Simulation summary

With rev-vdW-DF2//r2SCAN+rVV10, we obtain for the reaction MoO2(acac)2 → MoO(acac)2* + O* (MoO2(acac)2 = bis(acetylacetonato)dioxomolybdenum) at a full inhibitor layer of butanethiol (bound by BuSH → C4H9S* + ½ H2; 5.9 per nm²), less one molecule per cell, on bare Mo(110) surface (surface cell area 1.54 nm²) (remark: not checked against measurements; the inhibitors move aside, over an unknown barrier; the top may be a constrained point on the way into the layer) a TS energy relative to separated reactants of 1.97 eV and an increase in TS energy caused by the inhibitor, relative to the uninhibited surface, each at its best site of 7.68 eV.

With a collision-limit estimate on ωB97M-V//PBE0-D3(BJ), we obtain for the gas-phase reaction BiH2(OMe) → BiH2 + OMe (remark: not checked against measurements) a log10 of the upper-bound first-order rate constant (s⁻¹) in the high-pressure limit at 200 °C of -6.5, a log10 of the upper-bound first-order rate constant (s⁻¹) in the high-pressure limit at 300 °C of -2.2 and a log10 of the upper-bound first-order rate constant (s⁻¹) in the high-pressure limit at 400 °C of 0.8.

With r2SCAN, we obtain for a Si dangling bond (backed by three Si) near the interface of nitrided SiO2 on Si(001) (1.4 Å into the Si from interface 1) (remark: one site in one model; the same calculation in HSE06 failed its lab check) a thermodynamic charge-state transition energy (0/-1) from the top of the silicon valence band of 0.56 eV.

Calculations on Br in place of one Si atom 2.7 Å below the Si-terminated hexagonal MoSi2(10-11) surface with rev-vdW-DF2 (remark: metastable, as a structure with a displaced host atom lies lower) yield a Br height above the topmost atoms of the clean surface of -2.49 Å, a deviation of the bromine atom from the regular lattice position of 0.24 Å, a minimum Br–Mo interatomic distance of 2.53 Å, a minimum Br–Si interatomic distance of 2.80 Å, a q_Bader(Br) of -0.52 e and a maximum host-atom displacement of 0.62 Å.

With r2SCAN+rVV10, we obtain for the removal of one surface atom as RuO4(g) on RuAl(110) surface carrying 8.0 adsorbed oxygen atoms per nm², with no adsorbates beforehand (1.00 nm² supercell) (remark: not checked against measurements; a rebuilt layer, which a real surface needn't reach; an upper bound; r2SCAN+rVV10's magnetism here may be an artefact) a lowest-energy removal cost among the sites examined, any ligands taken off the surface of 14.71 eV.

With LDA, we obtain for wurtzite AlN alloyed with Zn and Sn at 25% and 25% of the cation sites, respectively (zero external stress, random alloy modelled by one Al24Zn12Sn12N48 SQS) (remark: the same calculation in r2SCAN+rVV10 missed its lab check) a squared thickness-mode coupling factor k_t² of 5.4 %.

With PBEsol, we obtain for Sr2HfO4 (Ruddlesden-Popper) ((001) epilayer, in-plane strain 0%, space group P42/ncm, Ruddlesden-Popper prototype axes a ≤ b, monodomain, strain clamped, T = 0 K) (remark: not checked against measurements) a mean static dielectric constant ε0 of 20.6, a zero-frequency dielectric constant for E ⊥ film plane of 14.7, a zero-frequency relative permittivity along a of 23.6, a static dielectric constant along b of 23.6 and a total (ionic + electronic) dielectric constant in the c direction of 14.7.

Calculations on an O atom (bonded to 3 In; 2.53 Å from the defect) at interstitial H (charge -1; as H on metal; nearest metals In at 1.9 Å, In at 2.2 Å, In at 2.5 Å, In at 3.4 Å and In at 3.6 Å) in In-Ga-Zn oxide (amorphous, 10:1:1 metal atomic ratio) with r2SCAN (remark: such values missed their lab check; a learned potential made the glass; usually not the lowest form at this charge; includes a lasting rearrangement of the glass) yield a C_Q(¹⁷O) of 5.52 MHz and a quadrupolar asymmetry of 0.26.

With PBEsol ΔSCF on r2SCAN+rVV10 geometries, we obtain for an Al atom (in C2H7AlN; bonded to N and C, and to 2 N of the surface) of the adsorbed product of the step N-AlEt2* + NH3 → N-AlEt(NH2)* + C2H6 (earlier: AlEt3 monomer binds at N-H and loses Et as C2H6) on NH2/H-terminated AlN(10-10) (one NH2 on each top-layer Al, one H on each top-layer N) (surface concentration Γ = 1.08 nm⁻²) (remark: not checked against measurements; the product may have lower forms) a shift in Al 2p3/2 binding energy from that of Al bonded to 3 C in triethylaluminium vapour of -1.81 eV.

With rev-vdW-DF2, we obtain for SiCl4(ads) on clean Ru(0001) (coverage 0.99 per nm², reacted: split into SiCl3 (on Ru) and Cl (on Ru), 1 Si-Cl bond opened) (remark: the same calculation in r2SCAN+rVV10 missed its lab check; other products may be lower) an adsorption energy with surface reaction, referenced to the gas-phase molecule (exothermic negative) of -3.04 eV.

With RPBE, we obtain for the Σ11 (113)[1-10] symmetric tilt grain boundary in rock-salt ZrN (remark: not checked against measurements) a GB energy of 1.932 J/m2.

With transition-state theory on r2SCAN+rVV10, we obtain for the etch step *RhF + *F → RhF2(g) (the Rh is an adatom, and takes F from the terrace) on Rh(111) with 4.0 F per nm² on its terrace (0.99 nm² cell) (remark: not checked against measurements; its electronic state is in doubt; r2SCAN+rVV10's magnetism here may be an artefact; the products lie above the transition state; the saddle may be that of another motion) a decimal logarithm of the rate constant for surmounting the barrier (s⁻¹) at T = 25 °C of 8.5, a decimal logarithm of the rate constant for surmounting the barrier (s⁻¹) at T = 250 °C of 10.2 and a decimal logarithm of the rate constant for surmounting the barrier (s⁻¹) at T = 600 °C of 11.1.